When H₂Se on unpassivated, bare W(110) (associative (non-dissociative) adsorption at 0.88 nm⁻²) is calculated with rev-vdW-DF2 (remark: at best metastable, as a reacted form is lower in r2SCAN+rVV10), the minimum Se-W distance between adsorbate Se and surface W is 2.61 Å.